Calculated properties

compound	system	functional	remark	net growth per cycle (GPC) of N at 100 °C [atoms/nm²]	net growth per cycle (GPC) of Ti at 100 °C [atoms/nm²]	net growth per cycle (GPC) of N at 200 °C [atoms/nm²]	net growth per cycle (GPC) of Ti at 200 °C [atoms/nm²]	net growth per cycle (GPC) of N at 300 °C [atoms/nm²]	net growth per cycle (GPC) of Ti at 300 °C [atoms/nm²]
thermal ALD of TiN on N/Ti-terminated TiN(100) from Ti(CH3)Cl3, then NH3, then H2	doses: 10 Pa for 2 s then 100 Pa for 10 s then 100 Pa for 10 s, with 5 s purges	a mean-field microkinetic model on rev-vdW-DF2 (worse than guessing on published processes)	this model missed its lab check; the model lacks some of a nitride's states, so a lack of growth may be false; growth from the precursor alone may be false; the model has no sink for the precursor's carbon, so any that stays limits growth; no growth of TiN; that may be false, as this functional puts deposition too far uphill	0.00	0.00	0.00	0.00	0.014	0.014